formula, space group, case, method, V/N [Å3/atom]
Ba₆Zr₁₀O₁₁, P4mm, spin-unpolarized, DFT (r2SCAN), 21.8
AlSi₄C₄N, R3m, -, DFT (r2SCAN), 10.4